[AM05] LaIr3Ge2 (P6/mmm): computed energy band gap = 0.00 eV
[HSE06] ScCu2InO4 (P-3m1), -1% uniaxial strain along [1-100]: computed E_g (direct) = 2.889 eV
[r2SCAN+D3(BJ)] GeBr4 (P21/c), at 3 GPa: computed energy band gap = 3.19 eV
[PBE0@PBE] Zn2SnSiO6 (R3), +2.4% biaxial strain in the (0001) plane, other dimensions held: computed E_g (direct) = 4.709 eV
[PBE] Y2PdInSi4 (P4/mmm): electronic density of states near the Fermi level (within about 0.2 eV) = 0.467 states/eV per atom
[MACE-MPA-0 (machine-learned potential)] Sr2ZrTiO6 (P4mm): mean atomic volume = 13.8 Å^3/atom
[PBEsol] tetragonal ZrOS (P4/nmm), -3.6% biaxial strain in the (110) plane: directional harmonic mean hole mass ⟨1/m_h*⟩⁻¹ = 0.485 m_0, energy relative to the unstrained structure = 43.11 meV per atom, average in-plane stress (tensile positive) = -15.04 GPa
[PET-OMAD-S (machine-learned potential)] BiSb3Te6, two-dimensional structure: ΔE_f = -0.12 eV per atom
[rev-vdW-DF2] WPI (P-6m2): electronic density of states near the Fermi level (within about 0.2 eV) = 0.648 states/eV per atom
[r²SCAN] proustite (Ag3AsS3), -1.2% biaxial strain in the (0001) plane: directional harmonic mean hole mass ⟨1/m_h*⟩⁻¹ = 0.549 m_0, energy relative to the unstrained structure = 0.616 meV per atom, average in-plane stress (tensile positive) = -0.372 GPa
[SCAN] ordered Zr0.75Hf0.25O2 (Amm2) (remark: doubtful): directional harmonic mean hole mass ⟨1/m_h*⟩⁻¹ = 1.554 m_0
[PBEsol] Cu2ZnSnO4 (P-3m1), +0.75% biaxial strain in the (0001) plane (remark: doubtful): electronic density of states near the Fermi level (within about 0.2 eV) = 0.454 states/eV per atom